Q: What does RPBE on rescaled r2SCAN geometries give for the defect pair of copper and off-center fluorine, each replacing one ruthenium atom, in Ru (space group P6_3/mmc) (supercell of 96 sites, pair distance 3.57 Å, ideal sites 4.27 Å apart, 3 shared host neighbours, F with 3 neighbouring Ru) (remark: the same calculation in r2SCAN missed its lab check on indium's pairs in Cu and Ag; may include binding to the vacancy beside F)?
A: The binding energy Eb (positive values indicate an attractive interaction) is 0.014 eV.

Q: What does r²SCAN give for the W-O pair (W on Mo's site and interstitial O) in Mo (space group Im-3m) (108-site supercell) (remark: not checked against measurements)?
A: The binding energy of the lowest-energy configuration found (positive = attractive) is 0.010 eV.

Task: estimate the PBEsol on rescaled r2SCAN geometries result for the interstitial C-C pair in AlRu (space group Pm-3m) (CsCl structure type, 108-site supercell model, r = 3.06 Å, 2 common host neighbors, both C atoms next to 2 Al and 4 Ru) (remark: not checked against measurements).
Answer: binding energy Eb (positive values indicate an attractive interaction) -0.224 eV